First-principles data

Crystal & System & Theory & Remark & Vertical IP [eV] & Adiabatic ionisation energy [eV] & Vertical EA [eV] \\
\hline
gaseous SOBr & name: bromooxosulfur & CCSD(T)//ωB97X-D3(BJ) & not checked against measurements & 9.40 & 9.30 & 1.64 \\